DFT results

Formula; Case; Theory; Remark; Initial-state O 1s core-level binding energy shift relative to the O average in the defect-free film [eV]; O 1s binding energy shift without final-state effects, relative to the same atom in the absence of the defect [eV]
melt-quenched amorphous InGaZnO4 (quench rate 3 K/ps); "O atom (bonded to 1 In and 2 Ga; 2.86 Å from the defect) at an O vacancy holding two H (charge 0; as two H on metals; the missing O was bonded to 1 In, 1 Ga and 1 Zn; nearest metals Zn at 2.1 Å, In at 2.1 Å, Zn at 2.7 Å, Ga at 3.0 Å and Ga at 3.1 Å)"; DFT (r2SCAN); "not checked against measurements; a learned potential made the glass; with the core hole its sign may differ"; 0.41; 0.15